First-principles data

compound; space group; theory; result; measured
chalcopyrite CuGaS2; I-42d; HSE06; "calculated smallest valence-to-conduction band separation at the same k-point 2.15 eV; ρ_calc 4.32 g/cc; formation energy with respect to competing phases -103 meV per atom"; band gap 2.38 eV (chalcopyrite, 298 K), density 4.35 g/cm³ (chalcopyrite)
AlSe; No. 194; HSE06+D3; "calculated smallest valence-to-conduction band separation at the same k-point 3.05 eV; calculated E_g^SOC 1.60 eV; ρ_calc 3.69 g/cc; formation energy with respect to competing phases 40 meV per atom"; -
Sr2BeN2; No. 12; HSE06; "calculated smallest valence-to-conduction band separation at the same k-point 1.56 eV; calculated E_g^SOC 1.44 eV; ρ_calc 4.00 g/cc; formation energy with respect to competing phases 86 meV per atom"; -
CsLaMo2O8; C2/c; HSE06; "calculated smallest valence-to-conduction band separation at the same k-point 4.93 eV; ρ_calc 5.47 g/cc; formation energy with respect to competing phases 54 meV per atom"; -